1. Al2RuSi (R3m, rhombohedral): r2SCAN meta-GGA calculated density 5.01 g/cm3, signed distance to the hull of all other phases (positive above) 198 meV/atom, atomisation energy per atom 4.92 eV/atom, N(EF) 0.50 per eV per atom
2. ScZn2LiS4 (P3m1, trigonal): r2SCAN meta-GGA B0 64 GPa
3. Co3Mn (Pm-3m, cubic): DFT (PBEsol) calculated electronic band gap 0.0 eV
4. NbB6 (R-3m, rhombohedral): r2SCAN meta-GGA calculated electronic band gap 0.0 eV
5. W3N5 (Cm, monoclinic): r2SCAN meta-GGA calculated electronic band gap 0.0 eV
6. Zr5O2N4I4 (Pmm2, orthorhombic): HSE06 hybrid DFT calculated electronic band gap 2.3 eV
7. CoWO3(BO3) (P-1): r2SCAN+U maximum atomic magnetic moment μ_max 3.02 μB, magnetisation μ0M 0.00 T, E(lowest non-FM order) − E(FM) -24 meV per magnetic atom
8. RbN (C2/m, monoclinic): r2SCAN meta-GGA (remark: the magnetic order is undecided) maximum atomic magnetic moment μ_max 0.12 μB, magnetisation μ0M 0.00 T, unsigned degree of spin polarisation at EF 0.00 %, E(lowest non-FM order) − E(FM) -1 meV per magnetic atom